DFT results

compound  space group  system  functional  remark  result
NiPd2ZrSi4  Pm  +2.25% (100) biaxial strain, out-of-plane dimension fixed  MACE-MPA-0 (machine-learned potential)  -  total energy per atom referenced to zero strain 12.86 meV atom⁻¹; avg. in-plane stress (+ = tension) 5.907 GPa
Sn4Ge5Si5  R3m  biaxial ε∥ = -2%, (0001) plane  PET-OMat-S (machine-learned potential)  -  total energy per atom referenced to zero strain 8.459 meV atom⁻¹; avg. in-plane stress (+ = tension) -2.707 GPa
LaNaK2F6  I4/m  biaxial ε∥ = -1.5%, (001) plane  SevenNet-l3i5 (machine-learned potential)  -  total energy per atom referenced to zero strain 1.329 meV atom⁻¹; avg. in-plane stress (+ = tension) -0.781 GPa
La2Au4Zn2AlGa  C222  +1.8% shear strain between [100] and [010]  MACE-MPA-0 (machine-learned potential)  -  total energy per atom referenced to zero strain 0.556 meV atom⁻¹; tangential stress 0.463 GPa
Co5RuMoW  C2  uniaxially strained by -1.6% along [010]  PET-OMat-S (machine-learned potential)  -  total energy per atom referenced to zero strain 3.724 meV atom⁻¹; uniaxial stress (tension positive) -6.117 GPa
In5N4P  R3m  uniaxially strained by +2% along [11-20]  GFN1-xTB (tight binding)  -  total energy per atom referenced to zero strain 1.700 meV atom⁻¹; uniaxial stress (tension positive) 1.466 GPa
CuZn7  Fmmm  biaxial ε∥ = -1.5%, (010) plane  DFT (PBEsol)  doubtful  total energy per atom referenced to zero strain 2.500 meV atom⁻¹
GaAlLi2K4P4  I222  biaxial ε∥ = +0.75%, (001) plane  DFT (PBEsol)  -  total energy per atom referenced to zero strain 0.450 meV atom⁻¹; avg. in-plane stress (+ = tension) 0.470 GPa
In5As3S3  Pmm2  biaxial ε∥ = +2.4%, (010) plane  DFT (PBEsol)  -  total energy per atom referenced to zero strain 7.006 meV atom⁻¹; avg. in-plane stress (+ = tension) 1.739 GPa
In2TeS  Ima2  biaxial ε∥ = +2.4%, (001) plane  r2SCAN meta-GGA  -  total energy per atom referenced to zero strain 4.709 meV atom⁻¹; avg. in-plane stress (+ = tension) 1.055 GPa
Cu4Pd8Sc3Y  Immm  uniaxially strained by +1.5% along [001]  PET-OMat-S (machine-learned potential)  -  total energy per atom referenced to zero strain 1.310 meV atom⁻¹; uniaxial stress (tension positive) 1.780 GPa
L10 PtCo  P4/mmm  under +1.12% shear between [100] and [001]  MEAM (force field)  -  total energy per atom referenced to zero strain 0.613 meV atom⁻¹; tangential stress 1.300 GPa
ScY3O6  R3  uniaxially strained by +0.8% along [0001]  r2SCAN meta-GGA  -  total energy per atom referenced to zero strain 0.408 meV atom⁻¹; uniaxial stress (tension positive) 1.186 GPa
Al3B2Sb5  I-4m2  -1.5% biaxial strain in the (001) plane  r2SCAN meta-GGA  -  total energy per atom referenced to zero strain 4.215 meV atom⁻¹; avg. in-plane stress (+ = tension) -1.864 GPa
BaTiAs2O8  P-3  +1.5% biaxial strain in the (0001) plane  r2SCAN meta-GGA  -  total energy per atom referenced to zero strain 1.132 meV atom⁻¹; avg. in-plane stress (+ = tension) 1.031 GPa
body-centered cubic Ag  -  uniaxially strained by +3.6% along [001]  EAM (force field)  -  total energy per atom referenced to zero strain -1.111 meV atom⁻¹; uniaxial stress (tension positive) -0.647 GPa
Ga2NiFe4  R-3m  biaxial ε∥ = -0.75%, (0001) plane  DFT (PBEsol)  doubtful  total energy per atom referenced to zero strain 1.902 meV atom⁻¹
Tl2Te  P-3m1  +4.5% biaxial strain in the (0001) plane, other dimensions held  r2SCAN meta-GGA  doubtful: two programs disagree under PBEsol  total energy per atom referenced to zero strain 20.36 meV atom⁻¹
A15 Nb3Si  Pm-3n  uniaxially strained by +0.8% along [001]  PET-OMat-S (machine-learned potential)  -  total energy per atom referenced to zero strain 0.321 meV atom⁻¹; uniaxial stress (tension positive) 0.788 GPa
fergusonite NbYO4  -  biaxial ε∥ = -0.75%, (010) plane  DFT (PBEsol)  -  total energy per atom referenced to zero strain 1.586 meV atom⁻¹; avg. in-plane stress (+ = tension) -2.675 GPa
ε-MoO3  -  uniaxially strained by -3% along [100]  r2SCAN+rVV10  -  total energy per atom referenced to zero strain 6.570 meV atom⁻¹; uniaxial stress (tension positive) -5.770 GPa
Al12Ru3Fe  Amm2  biaxial ε∥ = -0.75%, (001) plane  DFT (PBEsol)  -  total energy per atom referenced to zero strain 1.462 meV atom⁻¹; avg. in-plane stress (+ = tension) -1.803 GPa
PbBi2Te2Se2  P2/m  +1.5% uniaxial strain along [100]  rev-vdW-DF2  -  total energy per atom referenced to zero strain 1.005 meV atom⁻¹; uniaxial stress (tension positive) 0.683 GPa
RuCo2CuAl4  I4/mmm  -0.75% biaxial strain in the (001) plane  PET-OMat-S (machine-learned potential)  -  total energy per atom referenced to zero strain 0.846 meV atom⁻¹; avg. in-plane stress (+ = tension) -1.462 GPa
Mg2Sc2O5  P63/mmc  -4.5% uniaxial strain along [1-100]  SevenNet-l3i5 (machine-learned potential)  -  total energy per atom referenced to zero strain 10.71 meV atom⁻¹; uniaxial stress (tension positive) -5.721 GPa
tetragonal CdCu2GeSe4  -  biaxial ε∥ = -1%, (001) plane  r2SCAN meta-GGA  -  total energy per atom referenced to zero strain 1.136 meV atom⁻¹; avg. in-plane stress (+ = tension) -0.745 GPa
Ta2SrO6  C2/m  biaxial ε∥ = +1.5%, (100) plane  SevenNet-l3i5 (machine-learned potential)  -  total energy per atom referenced to zero strain 3.660 meV atom⁻¹; avg. in-plane stress (+ = tension) 2.545 GPa
Y2Si2O7  Fd-3m  uniaxially strained by +0.5% along [110]  PET-MAD-S 1.6 (machine-learned potential)  -  total energy per atom referenced to zero strain 0.298 meV atom⁻¹; uniaxial stress (tension positive) 1.822 GPa
Ca4GeTe2S3  C2  uniaxially strained by -2.4% along [100]  DFT (PBEsol)  -  total energy per atom referenced to zero strain 3.889 meV atom⁻¹; uniaxial stress (tension positive) -2.045 GPa
chalcopyrite CdSnAs2  I-42d  -0.75% biaxial strain in the (110) plane  r2SCAN meta-GGA  -  total energy per atom referenced to zero strain 1.137 meV atom⁻¹; avg. in-plane stress (+ = tension) -0.778 GPa
Co2Pd2Ni3  Cm  +1.5% shear strain between [010] and [100]  MACE-MPA-0 (machine-learned potential)  -  total energy per atom referenced to zero strain 1.032 meV atom⁻¹; tangential stress 1.780 GPa
ScCa3NSb2  Immm  uniaxially strained by +0.5% along [010]  MACE-MPA-0 (machine-learned potential)  -  total energy per atom referenced to zero strain 0.177 meV atom⁻¹; uniaxial stress (tension positive) 0.459 GPa